At the r2SCAN with spin–orbit coupling level, CB electrons in Sc3AlO6 (R-3) shows a Seebeck coefficient α for a doping density of 1e+18/cm³ at 300 K of -662 μV K⁻¹, a Seebeck coefficient α for a doping density of 1e+19/cm³ at 300 K of -464 μV K⁻¹, a Seebeck coefficient α for a doping density of 1e+20/cm³ at 300 K of -274 μV K⁻¹ and a Seebeck coefficient α for a doping density of 1e+21/cm³ at 300 K of -134 μV K⁻¹. According to HSE06 with spin–orbit coupling, CB electrons in BaSiF6 (barium hexafluorosilicate) (R-3m) has a Seebeck coefficient α for a doping density of 1e+18/cm³ at 300 K of -403 μV K⁻¹, a Seebeck coefficient α for a doping density of 1e+19/cm³ at 300 K of -213 μV K⁻¹ and a Seebeck coefficient α for a doping density of 1e+20/cm³ at 300 K of -67 μV K⁻¹. According to HSE06 with spin–orbit coupling, CB electrons in CoAsS (cobalt sulfarsenide) (Pmn2_1) has a Seebeck coefficient α for a doping density of 1e+18/cm³ at 300 K of -478 μV K⁻¹, a Seebeck coefficient α for a doping density of 1e+19/cm³ at 300 K of -289 μV K⁻¹, a Seebeck coefficient α for a doping density of 1e+20/cm³ at 300 K of -146 μV K⁻¹ and a Seebeck coefficient α for a doping density of 1e+21/cm³ at 300 K of -71 μV K⁻¹. At the r2SCAN with spin–orbit coupling level, hole carriers in LaAuTeS (R-3m) (remark: The undoped crystal's own electrons and holes change the coefficient by 10 μV/K or more up to 10¹⁹ per cm³ at 300 K, up to 10²⁰ at 600 K and up to 10²⁰ at 900 K, and the second set's often at heavier doping and lower temperature too. Those values, of which some even have their sign reversed, hang on the gap, and on giving electrons and holes the same relaxation time. r2SCAN can close a real gap) shows a Seebeck coefficient α for a doping density of 1e+18/cm³ at 300 K of -23 μV K⁻¹, a Seebeck coefficient α for a doping density of 1e+19/cm³ at 300 K of 55 μV K⁻¹, a Seebeck coefficient α for a doping density of 1e+20/cm³ at 300 K of 59 μV K⁻¹ and a Seebeck coefficient α for a doping density of 1e+21/cm³ at 300 K of 23 μV K⁻¹. At the r2SCAN with spin–orbit coupling level, hole carriers in Sr2Bi3 (Pnna) (remark: The undoped crystal's own electrons and holes change the coefficient by 10 μV/K or more up to 10²¹ per cm³ at 300 K, up to 10²¹ at 600 K and up to 10²¹ at 900 K, and the second set's often at heavier doping and lower temperature too. Those values, of which some even have their sign reversed, hang on the overlap, and on giving electrons and holes the same relaxation time. r2SCAN can close a real gap. HSE06 gives these bands no gap) shows a Seebeck coefficient α for a doping density of 1e+18/cm³ at 300 K of -8 μV K⁻¹, a Seebeck coefficient α for a doping density of 1e+19/cm³ at 300 K of -8 μV K⁻¹, a Seebeck coefficient α for a doping density of 1e+20/cm³ at 300 K of -8 μV K⁻¹ and a Seebeck coefficient α for a doping density of 1e+21/cm³ at 300 K of -4 μV K⁻¹. At the HSE06 with spin–orbit coupling level, CB electrons in 6H-perovskite Ba3CaSb2O9 shows a Seebeck coefficient α for a doping density of 1e+18/cm³ at 300 K of -384 μV K⁻¹, a Seebeck coefficient α for a doping density of 1e+19/cm³ at 300 K of -195 μV K⁻¹ and a Seebeck coefficient α for a doping density of 1e+20/cm³ at 300 K of -62 μV K⁻¹. According to HSE06 with spin–orbit coupling, CB electrons in BaSi6N8 (Imm2) has a Seebeck coefficient α for a doping density of 1e+18/cm³ at 300 K of -574 μV K⁻¹, a Seebeck coefficient α for a doping density of 1e+19/cm³ at 300 K of -376 μV K⁻¹, a Seebeck coefficient α for a doping density of 1e+20/cm³ at 300 K of -188 μV K⁻¹ and a Seebeck coefficient α for a doping density of 1e+21/cm³ at 300 K of -48 μV K⁻¹. According to HSE06 with spin–orbit coupling, CB electrons in ordered In0.25Al0.75N (Cm) has a Seebeck coefficient α for a doping density of 1e+18/cm³ at 300 K of -323 μV K⁻¹, a Seebeck coefficient α for a doping density of 1e+19/cm³ at 300 K of -143 μV K⁻¹ and a Seebeck coefficient α for a doping density of 1e+20/cm³ at 300 K of -38 μV K⁻¹. According to HSE06 with spin–orbit coupling, hole carriers in Y3NbO7 (C222_1) has a Seebeck coefficient α for a doping density of 1e+18/cm³ at 300 K of 584 μV K⁻¹, a Seebeck coefficient α for a doping density of 1e+19/cm³ at 300 K of 386 μV K⁻¹, a Seebeck coefficient α for a doping density of 1e+20/cm³ at 300 K of 198 μV K⁻¹ and a Seebeck coefficient α for a doping density of 1e+21/cm³ at 300 K of 74 μV K⁻¹. According to HSE06 with spin–orbit coupling, hole carriers in BaGa2Se2S2 (Cccm) has a Seebeck coefficient α for a doping density of 1e+18/cm³ at 300 K of 516 μV K⁻¹, a Seebeck coefficient α for a doping density of 1e+19/cm³ at 300 K of 321 μV K⁻¹, a Seebeck coefficient α for a doping density of 1e+20/cm³ at 300 K of 146 μV K⁻¹ and a Seebeck coefficient α for a doping density of 1e+21/cm³ at 300 K of 33 μV K⁻¹. At the HSE06 with spin–orbit coupling level, hole carriers in BiZnF5 (C2/c) shows a Seebeck coefficient α for a doping density of 1e+18/cm³ at 300 K of 688 μV K⁻¹, a Seebeck coefficient α for a doping density of 1e+19/cm³ at 300 K of 489 μV K⁻¹, a Seebeck coefficient α for a doping density of 1e+20/cm³ at 300 K of 290 μV K⁻¹ and a Seebeck coefficient α for a doping density of 1e+21/cm³ at 300 K of 96 μV K⁻¹. According to HSE06 with spin–orbit coupling, hole carriers in Ba3Sc2O5Se (P4/mmm) has a Seebeck coefficient α for a doping density of 1e+18/cm³ at 300 K of 526 μV K⁻¹, a Seebeck coefficient α for a doping density of 1e+19/cm³ at 300 K of 328 μV K⁻¹, a Seebeck coefficient α for a doping density of 1e+20/cm³ at 300 K of 139 μV K⁻¹ and a Seebeck coefficient α for a doping density of 1e+21/cm³ at 300 K of 56 μV K⁻¹. According to r2SCAN with spin–orbit coupling, CB electrons in WN2 (tungsten dinitride) (Fd-3m) (remark: The undoped crystal's own electrons and holes change the coefficient by 10 μV/K or more up to 10¹⁸ per cm³ at 900 K, and the second set's often at heavier doping and lower temperature too. Those values hang on the gap, and on giving electrons and holes the same relaxation time. r2SCAN usually makes a gap too narrow. HSE06 gives these bands a gap of 1.36 eV) has a Seebeck coefficient α for a doping density of 1e+18/cm³ at 300 K of -361 μV K⁻¹, a Seebeck coefficient α for a doping density of 1e+19/cm³ at 300 K of -176 μV K⁻¹ and a Seebeck coefficient α for a doping density of 1e+20/cm³ at 300 K of -54 μV K⁻¹. According to HSE06 with spin–orbit coupling, CB electrons in Mg2InVN4 (Pmn2_1) has a Seebeck coefficient α for a doping density of 1e+18/cm³ at 300 K of -701 μV K⁻¹, a Seebeck coefficient α for a doping density of 1e+19/cm³ at 300 K of -503 μV K⁻¹, a Seebeck coefficient α for a doping density of 1e+20/cm³ at 300 K of -307 μV K⁻¹ and a Seebeck coefficient α for a doping density of 1e+21/cm³ at 300 K of -126 μV K⁻¹. According to HSE06 with spin–orbit coupling, electrons in SrZrWO6 (P-31c) (remark: The electrons are so heavy that they may hop rather than move in bands, which the calculation assumes) has a Seebeck coefficient α for a doping density of 1e+18/cm³ at 300 K of -688 μV K⁻¹, a Seebeck coefficient α for a doping density of 1e+19/cm³ at 300 K of -490 μV K⁻¹, a Seebeck coefficient α for a doping density of 1e+20/cm³ at 300 K of -299 μV K⁻¹ and a Seebeck coefficient α for a doping density of 1e+21/cm³ at 300 K of -134 μV K⁻¹. At the HSE06 with spin–orbit coupling level, holes in BiSiTe3 (R-3) shows a Seebeck coefficient α for a doping density of 1e+18/cm³ at 300 K of 336 μV K⁻¹, a Seebeck coefficient α for a doping density of 1e+19/cm³ at 300 K of 174 μV K⁻¹, a Seebeck coefficient α for a doping density of 1e+20/cm³ at 300 K of 94 μV K⁻¹ and a Seebeck coefficient α for a doping density of 1e+21/cm³ at 300 K of 29 μV K⁻¹.